DFT results

## α-cristobalite SiO2(101) with 4.9 single silanols per nm², etch step (*O)3TiF + H2O(g) → (*O)2TiF(OH)···*OH (H2O adding across the Ti-O back bond; Ti in place of the reacting Si atom), 1.63 nm² cell
r2SCAN+rVV10 results
vacuum-aligned HOMO level of the starting slab: -8.26 eV
lowest unoccupied level of the slab relative to the vacuum level before reaction: -3.30 eV
μ$_{⊥}$(TS) − μ$_{⊥}$(initial surface) per cell, positive toward the vacuum: 0.06 e Å

## (2×1)-reconstructed Si(100) surface with each dimer atom capped by a single Cl, etch step (*Si)2(*SiCl)Si• + NF3(g) → (*Si)2(*SiCl)SiF + NF2(g) (the dangling bond taking F from NF3), computational cell spanning 1.18 nm² in the surface plane
r2SCAN+rVV10 results
remark: its k-points omit Γ, so the gap may be too wide
vacuum-aligned HOMO level of the starting slab: -6.07 eV
lowest unoccupied level of the slab relative to the vacuum level before reaction: -4.94 eV
highest occupied energy level of the slab relative to vacuum after the reaction step and removal of any gaseous product: -6.27 eV